compound & space group & case & method & second-best-axis μ$_{n}$ at 300 K computed with AMSET [cm2/V·s] & Fröhlich scattering fraction for electrons in the impurity-free crystal at 300 K [%] & inverse electron lifetime due to polar phonons in the impurity-free crystal at 300 K [per ps] & electron mobility at n = 10¹⁹ cm⁻³ and 300 K (AMSET) [cm2/V·s] & AMSET n-type conductivity at 300 K for n = 10¹⁹ cm⁻³ [S/cm] & AMSET-calculated best-axis power factor (PF) at 300 K, maximized over electron concentration [μW/(cm K²)] \\
\hline
Y2Ni2O7 & Fd-3m & temperature: 300, carriers: electrons, doping: 19 & r²SCAN+U & 52 & 99 & 32.1 & 48 & 78 & 32.3 \\